Computed values

Si(100)-(2×1) with one OH and one H coadsorbed on each dimer in a non-alternating arrangement along the row, Br atom (in HBr; bonded to H; accepting an H bond from O) of reacted HBr (split into Br (with no bond to the surface) and H (on O)), 0.85 nm⁻² coverage; r2SCAN ΔSCF on r2SCAN+rVV10 geometries (remark: its lab check passed, but had no case like this; other products may be lower); Br 3d5/2 core-level binding energy (CLBE, from the surface's pre-adsorption vacuum level, aligned to one measured peak): 72.80 eV
bare Ru(0001) substrate, ordered monolayer of the thiol C12H23F3S (R-SH → RS* + ½ H2, R = 12,12,12-trifluorododecyl), 1-molecule cell, 3.17 molecules/nm²; rev-vdW-DF2 (remark: this kind of calculation missed its lab check; such tilts were far too large); tail-group tilt (from surface normal): 56 degrees
Nb on W's site beside a vacancy of Se in free-standing monolayer 2H-WSe2; rev-vdW-DF2 (remark: a carrier spreads over the cell; such values missed their lab check); acceptor ionization energy (0/-): 0.42 eV; E$_{CBM}$ - E(0/-): 1.18 eV; (0/-1) charge transition level relative to the vacuum level: -4.90 eV
dissociation of adsorbed Al(C$_{2}$H$_{5}$)$_{2}$Cl into Al(C$_{2}$H$_{5}$)$_{2}$* and Cl* on Al-terminated Al$_{3}$Ti(110); optB88-vdW//rev-vdW-DF2 (remark: this method puts whole depositions too far uphill); Δ$_{r}$E for separately adsorbed species: 0.03 eV
pseudomorphic Zr on bare MgO(100); r2SCAN+rVV10 (remark: this method missed its lab check on wetting); layer 1 addition energy per atom, relative to the equilibrium bulk metal (negative: wets): 1.19 eV; energy cost per atom of growing monolayer 2 from strain-free bulk metal: -0.18 eV; energy cost per atom of growing monolayer 3 from strain-free bulk metal: 0.16 eV; change in surface free energy from the first ML at 0 K, with the metal chemical potential set to the bulk metal: 2.17 J m⁻²; monolayer binding energy per adatom, relative to atoms in vacuum, for the first ML (> 0 if bound): 4.76 eV
reaction Cu(acac)2* → Cu(acac)* + acac* on Al-terminated θ-CuAl2(001) precovered with 1.1 acac per nm², 1.83 nm² cell, acac: acetylacetonate; RPBE//rev-vdW-DF2 (remark: the barrier may be far too high, as the path may not begin at the reactant's lowest pose; the surface itself rearranges); TS energy vs. gas-phase reactant: -0.99 eV
gaseous TiCl3(SMe), name: trichloro(methanethiolato)titanium; ωB97X-D3(BJ); shortest center-to-ligand Ti-Cl distance: 2.160 Å; longest Ti–Cl distance from the central atom to a ligand: 2.181 Å; titanium–sulfur distance: 2.212 Å; smallest ∠(Cl–Ti–Cl): 110 degrees; max. bond angle Cl-Ti-Cl: 113 degrees; smallest Cl–Ti–S valence angle: 105 degrees
β-phase Ga$_{2}$O$_{3}$ (C2/m) at a doping level of 3.2×10²¹ cm⁻³ (Mo substituting for 8.33% of the Ga atoms), periodic array of neutral dopants, site beside 6 O, at the undoped r2SCAN lattice, site symmetry m; r2SCAN (remark: not checked against measurements); average Mo nearest-neighbor distance: 2.092 Å; smallest first-neighbour distance around molybdenum: 2.058 Å; largest first-shell Mo–neighbor separation: 2.128 Å; displacement of the Mo atom from its ideal lattice site: 0.03 Å; net magnetic moment per dopant: 3 μ_B; mean nearest-neighbour distance at the substitution site in the pristine host: 1.998 Å
monoclinic ZrO2 (P21/c), vacancy of Zr, charge -3, spin 1/2, about C1 symmetry, nucleus: Zr with 7 O at 2.07 to 2.25 Å, 3.2 Å from the atom with the most spin; HSE06 (remark: this charge is never the stable one); quadrupolar coupling constant of ⁹¹Zr: -20.0 MHz; asymmetry parameter η: 0.29; spin density integrated over the atom's Voronoi cell: -0.003 electrons; local s-channel spin population (PAW-sphere projection): -0.001 electrons; integrated d spin density inside the atomic PAW sphere: -0.002 electrons
ScF$_{3}$(100) surface at a six-coordinate site, reaction Sc* + 3 F* + 3 SiCl4(g) → Sc vacancy + ScCl3(g) + 3 SiFCl3(g) at a top Sc atom (originally bonded to 6 F), surface unit cell of 1.62 nm²; ωB97M-V//r2SCAN+rVV10 (remark: r2SCAN+rVV10 missed its lab check on which materials etch; includes a rearrangement of the surface; the vacancy's form may be peculiar to r2SCAN+rVV10); overall energy of reaction per atom etched: 3.44 eV
Ti-doped polar orthorhombic ZrO$_{2}$ (Pca2₁) with Ti on 12.5% of cation sites, film orientation (001), biaxial strain -2%, alloy model: one Zr$_{28}$Ti$_{4}$O$_{64}$ SQS, domain state: single, tensor axes: 1 = long axis, 3 = P direction from the fluorite reference; r2SCAN (remark: not checked against measurements); C$_{44}$: 84 GPa; C$_{55}$: 83 GPa; C$_{66}$: 132 GPa
amorphous Al$_{2}$O$_{3}$ film surface with an areal OH density of 7.2/nm², reaction [C6H6N]* + WF6 → F* + [C6H6N]WF5 at a full inhibitor layer of aniline (bound by aniline + OH* → C6H6N* + H2O; 4.5 per nm²), less one molecule per cell,, 1.11 nm² supercell, gas pressure 10 Pa; transition-state theory on rev-vdW-DF2//r2SCAN+rVV10 (remark: not checked against measurements; from a constrained structure, not a true saddle; one patch of a glass that a learned potential made; the slab has a lower form; with estimated vibrations); log10 of the net rate per site in s⁻¹ at 250 °C, for this reaction in the absence of competing ones: -9.7; log10 of the net rate per site in s⁻¹ at 400 °C, for this reaction in the absence of competing ones: -7.7; log10 of the net rate per site in s⁻¹ at 550 °C, for this reaction in the absence of competing ones: -6.4